Nb6MoRu(100) [I4/mmm, no. 139], 6.8 Å slab / SevenNet-0 (machine-learned potential) / surface energy per unit area: 2.41 J/m2
YFeAl4 [Pmma], (001) surface, 20.0 Å film / PBEsol+DMFT / largest lasting magnetic moment of any d shell in the paramagnetic regime: 0.538 Bohr magnetons / largest unscreened (instantaneous) d-shell local moment: 1.756 Bohr magnetons / mass enhancement factor: 1.252
InAlPSb(11-20) [P3m1, no. 156], 4.2 Å slab / DFT-r2SCAN / calculated minimum direct band gap: 2.132 eV
Ca2MnI6, sheet / HSEsol / electron affinity (EA): 2.88 eV